DFT results

crystal; symmetry; case; theory; remark; surface formation energy [J/m^2]
ScFeGa3; Pm-3m; (110) surface; DFT (r2SCAN); -; 1.31
SrBi₅O₉(0 0 1); P1; -; r²SCAN+rVV10; -; 0.19
Zr2Os3Zn; P63/mmc; (10-11) surface; DFT (r2SCAN); -; 2.39
Ca₂SnS₄(3 1 1); Fd3̄m; -; r²SCAN+rVV10; -; 0.74
Ru₃B(202̄1); P6₃22; -; DFT (r2SCAN); -; 2.04
Fe2Ge; Pbcm; (100) surface; DFT (r2SCAN); -; 1.05
Ti₃MnFe₂N(1 1 1); Fd3̄m; -; DFT (r2SCAN); -; 2.14
GaSnO2; R-3m; (01-12) surface; DFT (r2SCAN); -; 0.49
Mn₉FeZnAl₄B₁₀(0 0 1); Amm2; -; DFT (r2SCAN); -; 1.84
Ti₅VNi₄(1 3 0); P4/m; -; DFT (r2SCAN); -; 2.01
AcBiOTeS(0 0 1); P4/nmm; -; r²SCAN+rVV10; -; 0.24
Cu₃CdAs₄(1 0 3); I4̄2m; -; r²SCAN+rVV10; perhaps lowered by a distortion; 0.25
ZrNbSi(1 0 3); Pnma; -; DFT (r2SCAN); -; 2.36
CdZnSnSb₂Te(011̄2); P3m1; -; r²SCAN+rVV10; -; 0.52
PBrCl₄(0 0 1); P4/nmm; -; r²SCAN+rVV10; -; 0.18
Ti2Fe2GaC3; P63/mmc; (10-12) surface, no spin; DFT (PBEsol); -; 2.29
ScNiSi₂(1 1 0); Cmcm; ISPIN = 1; DFT (r2SCAN); -; 1.55
CaBe₃O₄(101̄2); P6̄2c; -; DFT (r2SCAN); perhaps lowered by a distortion; 1.04
Sr₂FeTi₂N₅(1 0 5); Immm; -; DFT (r2SCAN); -; 1.10
MoFe₃Al₆Si₂(0 1 1); C222; -; DFT (r2SCAN); -; 1.84
anti-Ruddlesden–Popper Ba₄As₂O(1 1 0); I4/mmm; -; r²SCAN+rVV10; -; 0.56
MgZnScAlS₅(011̄2); P3m1; -; r²SCAN+rVV10; -; 0.61
Na₄CdO₃(1 1 2̄); Cc; -; r²SCAN+rVV10; may be polar; 0.73
Cr6Co3NiSi2C2; Pmm2; (010) surface; DFT (r2SCAN); -; 2.02
WFe₃C(1 1 0); P4/mmm; -; DFT (r2SCAN); -; 2.23
GaTi₂SbO₈(2 0 1̄); P2/c; -; DFT (r2SCAN); -; 1.33
Mg3In4Te9; C2; (20-3) surface; r²SCAN+rVV10; -; 0.50
Li₁₂La₃As₇(1 1 0); P1; -; DFT (r2SCAN); -; 0.65
VRu₃Si₂(0 1 0); Cmcm; -; DFT (r2SCAN); -; 1.89
Bi₂Mg₉Te₆(1 1 0); I2₁3; -; r²SCAN+rVV10; may be polar; 0.40
FeIr₂B(101̄1); P6₃/mmc; -; DFT (r2SCAN); -; 2.24
V33Cr3B16As6; C2; (010) surface, no spin; DFT (r2SCAN); -; 2.44